Within PET-MAD-S 1.6 (machine-learned potential), Ba1 Pd1 Sb2 Zn1 in P4/nmm, #129 is found to have a bulk modulus K of 59 GPa.

Within SevenNet-l3i5+D3(BJ) (machine-learned potential), RbNa2Au3Bi2 in R-3m is found to have a bulk modulus K of 30 GPa.

Hg2 Se1 Te2 Zn1 in Cm, #8 was studied in PBEsol, where its bulk modulus K equals 48 GPa.

Within PET-OMat-S (machine-learned potential), Cu2 Ni1 Zn3 in P4/mmm, #123 is found to have a bulk modulus K of 121 GPa.

Ag1 Cu4 Pd2 in Cm, #8 was studied in PET-OMat-S (machine-learned potential), where its bulk modulus K equals 139 GPa.

In1 La1 Se1 Te2 Zn1 in Pm, #6 was studied in PBEsol, where its bulk modulus K equals 23 GPa.

Ca6 Hf1 S2 Se6 in I4/mmm, #139 was studied in r2SCAN, where its bulk modulus K equals 48 GPa.

Ag1 Br3 Cs1 in I4/mmm, #139 was studied in PET-OMat-S (machine-learned potential), where its bulk modulus K equals 11 GPa.

Within PBEsol, potarite (PdHg) in P4/mmm is found to have a bulk modulus K of 145 GPa.

Pd3 Pt1 Te8 in P-3m1, #164 was studied in PBEsol, where its bulk modulus K equals 70 GPa.

B4 Hf5 N4 Sn3 in Cm, #8 was studied in PET-OMat-S (machine-learned potential), where its bulk modulus K equals 106 GPa.

TaV2Ni6Zn3 in Cmmm was studied in r2SCAN, where its bulk modulus K equals 193 GPa.

NaLiBeGeSe4 in I-4 was studied in PBEsol, where its bulk modulus K equals 36 GPa.

Al1 C4 Ga2 Ge1 Ta8 in Imm2, #44 was studied in PET-OMAD-S (machine-learned potential), where its bulk modulus K equals 187 GPa.

Ni4 Sn6 Y1 in I-42m, #121 was studied in PET-OMat-S (machine-learned potential), where its bulk modulus K equals 82 GPa.

Zn3CoF8 in C2/m was studied in MACE-MPA-0 (machine-learned potential), where its bulk modulus K equals 97 GPa.

Ca1 Pb1 S2 in P4/mmm, #123 was studied in PBEsol, where its bulk modulus K equals 60 GPa.

Within PBEsol, Sn5 Sr1 Te6 in C2/m, #12 is found to have a bulk modulus K of 44 GPa.

Within SevenNet-0 (machine-learned potential), Mg6Pt2Ag in P-3m1 is found to have a bulk modulus K of 75 GPa.

Within PET-OMat-S (machine-learned potential), Al1 Ge2 Sb1 in I-42d, #122 is found to have a bulk modulus K of 50 GPa.

Within PBEsol, Ca4 Mg1 S1 Te4 in Immm, #71 is found to have a bulk modulus K of 45 GPa.

Within PBEsol, Au2 Bi1 In2 Sb1 in P-4m2, #115 is found to have a bulk modulus K of 76 GPa.

Ga2 Rh2 Y1 in P4/nmm, #129 was studied in PBEsol, where its bulk modulus K equals 139 GPa.

Co1 Fe2 Mn1 Ni6 Pd6 in I4mm, #107 was studied in PET-OMat-S (machine-learned potential), where its bulk modulus K equals 126 GPa.